First-principles data

With DFT-r2SCAN, we obtain for Ag₂Pd₂Sr₃Ge₄ (space group Immm) a colour CIELAB (L*) of 74, a colour CIELAB (a*) of -3, a colour CIELAB (b*) of 5 and a colour CIELAB (C*) of 6.
With DFT-r2SCAN, we obtain for Y4PtPSe2 (space group P2/m) a colour CIELAB (L*) of 55, a colour CIELAB (a*) of -3, a colour CIELAB (b*) of -14 and a colour CIELAB (C*) of 14.
Calculations on Ga₃Zn₃Sc₂ (space group Pmmm) with DFT-r2SCAN yield a colour CIELAB (L*) of 83, a colour CIELAB (a*) of -2, a colour CIELAB (b*) of -2 and a colour CIELAB (C*) of 3.
With DFT-r2SCAN, we obtain for Sn₃InNi₄Sr₂ (space group P-4m2) a colour CIELAB (L*) of 77, a colour CIELAB (a*) of 4, a colour CIELAB (b*) of 10 and a colour CIELAB (C*) of 11.